Crystal & Symmetry & Case & Theory & Calculated direct band gap [eV] \\
\hline
Ge2SeTe & Pmn21 & - & MGGAC & 1.179 \\
Cs1 F6 Sc1 Zn1 & P312, trigonal & - & MGGAC & 6.703 \\
Cl6 In1 Na2 Sc1 & R3, rhombohedral & +2.25% uniaxial strain along [1-100], other dimensions held & HSEsol & 3.727 \\
Na1 S2 Sc1 & R$\bar{3}$m, rhombohedral & +1.5% uniaxial strain along [11-20] & GW (G0W0 from HSE06) & 4.687 \\